Computed values

initially adsorbate-free Al(111) slab with O added at an areal density of 10.9 nm⁻², recoil ejection of O from the surface, 10.81 eV O recoil perpendicular to and away from the surface, site 0.02 Å below the outermost atom, 3 O–Al surface bonds, cell area 0.83 nm², 0 K, one run | r²SCAN molecular dynamics | O kinetic energy perpendicular to the surface at 57.97 fs 1.11 eV | O kinetic energy perpendicular to the surface at 73.2 fs 0.88 eV